Computed values

ZrSnTe<sub>4</sub> [Cmc2<sub>1</sub>, No. 36], 2D form, 1-layer by rev-vdW-DF2 -> formation energy from the elements -0.5 eV/atom
MgPbSnS3 [P3m1] by PET-OMat-S (machine-learned potential) (remark: without LO-TO splitting) -> highest phonon wavenumber at q = 0 (without LO–TO splitting) 266 cm-1
Ir<sub>7</sub>Ga [Fm-3m, No. 225] by SevenNet-l3i5 (machine-learned potential) -> incompressibility 335 GPa
ordered ZrHf<sub>2</sub>Se<sub>0.5</sub>S<sub>0.5</sub> [Amm2, No. 38] by PBEsol -> incompressibility 133 GPa
TiW<sub>4</sub> [I4/m, No. 87], (110) facet, 19.9 Å thick film by r²SCAN -> calculated band gap 0.0 eV
CaYAgS<sub>3</sub> [P2<sub>1</sub>/m, No. 11] by PBEsol -> frequency of the lowest Γ-point optical mode (negative values denote imaginary frequencies) 49.17 cm-1
AlGaTe<sub>5</sub> [Cmc2<sub>1</sub>, No. 36] by r2SCAN+rVV10 -> formation energy from the elements -0.3 eV/atom
Ti2Sn [P63/mmc], Pb substituting for Ti (11-fold site), 1 in 24 by PBEsol -> substitutional energy 2.8 eV
Ba2Cu4GeSb3 [P-4m2], neutral Sb-on-Cu antisite (site 1 of 3), 30-atom cell by r2SCAN+SOC -> N(E) within ~0.4 eV of E<sub>F</sub> 0.325 states/eV per atom
ordered AlAs<sub>0.75</sub>Sb<sub>0.25</sub> [I-42m, No. 121], substitutional Bi on the Sb site, on 1 of 4 sublattice sites by r2SCAN+D3(BJ) (remark: doubtful: it includes the strain energy of another functional's geometry) -> substitutional energy 0.6 eV
Y3Si [Pnma], (010) surface, 13.6 Å film by r2SCAN+SOC -> workfunction 3.0 eV
ordered Sr<sub>0.5</sub>Ca<sub>0.5</sub>AgAs [P-3m1, No. 164] by PBEsol -> V/N 23 Å³ per atom
cotunnite-type SnCl<sub>2</sub>, substitutional Al on the Sn site, on 1 of 8 sublattice sites by TPSS -> total magnetic moment per cell 1 μB, maximum site-projected spin moment 0.274 μB
Sn4Ge3 [P1] by r²SCAN -> N(E) within ~0.4 eV of E<sub>F</sub> 0.082 states/eV per atom
Fr2TlTaO4 [Imm2], neutral Tl-on-Ta antisite, 32-atom cell by r2SCAN+D3(BJ)-ATM -> total magnetic moment per cell 2 μB, maximum site-projected spin moment 0.449 μB
LuNi, (010) slab, thickness of about 8 Å, with substitution of the outermost Lu by Sc by PBEsol+SOC -> workfunction 3.8 eV